DFT results

crystal & symmetry & theory & remark & net moment [μB/atom] \\
\hline
Na₂TiO₂S & C2/c & HSE & - & 0.00 \\
MgAlB4 & P6/mmm & r²SCAN & - & 0.00 \\
double perovskite Cs₂AgAsCl₆ & Fm3̄m & HSE & - & 0.00 \\
PtSnSe & Pmn2₁ & r2SCAN+rVV10 & - & 0.00 \\
BiP₃O₉ & P2₁/c & r²SCAN & - & 0.00 \\
Ba₂PtIrN₂ & Pmmm & r²SCAN & - & 0.00 \\
TaReS & P4/nmm & r²SCAN & - & 0.00 \\
NaB₂PO₆ & P2₁ & r²SCAN & - & 0.00 \\
Hg₃AlOF₇ & Cm & r2SCAN+D4 & - & 0.00 \\
SrPaN₂ & P6₃/mmc & GGA-PBEsol & - & 0.00 \\
LaRh₂Si & Cmcm & r²SCAN & - & 0.00 \\
LiCrS₂ & P3̄m1 & r²SCAN & - & 0.00 \\
LuNiP & P6̄m2 & r²SCAN & - & 0.00 \\
LuCd₂ & P6/mmm & r²SCAN & - & 0.00 \\
LaCoGe & P4/nmm & GGA-PBEsol & the magnetic order is undecided & 0.12 \\
K2Pt(CN)4 & P21/c & HSE & - & 0.00 \\